Q: What does GGA-PBEsol give for a random distribution of platinum vacancies in PtAl₂ (platinum dialuminide) in Fm3̄m, cubic (5.8 per 100 lattice sites, or 17% of the Pt sites)?
A: The typical Pt–Pt nearest-neighbor distance is 4.06 Å, the typical shortest Pt–Al distance for each Pt atom is 2.52 Å and the typical Al–Al nearest-neighbor distance is 2.86 Å.